| Compound | Symmetry | Functional | Formation energy [eV/atom] |
|---|---|---|---|
| Co2GeS4 | I-42m | MACE-MPA-0 (machine-learned potential) | -0.23 |